- Mo₃S₃SeTe₂ (Cm): rVV10 lowest zone-center optical phonon frequency (negative if imaginary) 108.0 cm-1
- yttrium gold silicide YAu₂Si₂ (I4/mmm): LDA near-Fermi-level density of states (DOS, window half-width ≈ 0.4 eV) 0.255 states/eV per atom